Simulation summary

Pb5Se2Te3 (I4/mmm, tetragonal), (100) facet, 4.5 Å thick | PET-OMat-S (machine-learned potential) | surface energy γ: 0.2 J/m²